DFT results

DFT-PBE gives Ta2O5 (Cmmm) (-1% uniaxial strain along [010]) a longest distance from Ta to its first shell of neighbours of 2.204 Å and a mean transverse strain of 0.282 %.